Calculated properties

Formula & System & Method & Remark & Result \\
\hline
gas-phase reaction IrF3 + H2 → IrHF2 + HF & - & CCSD(T)//PBE0-D3(BJ) & not checked against measurements; the program warned about an electronic state & enthalpy change of the reaction at 298 K -121.0 kJ/mol \\
bare C54-TiSi2(001) & F atom (bonded to Ti of the surface) of reacted octafluorocyclobutane (split into F (on Ti), C4F5 (on Ti) and 2 × F (on Si and Ti)), coverage 0.64 per nm² & RPBE ΔSCF on r2SCAN+rVV10 geometries & not checked against measurements; the thin slab distorts; the surface is metastable, as it has a lower form; other products may be lower & F 1s XPS chemical shift referenced to F bonded to C in the free C$_4$F$_8$ molecule after addition of the adsorbate-free surface's work function -7.29 eV \\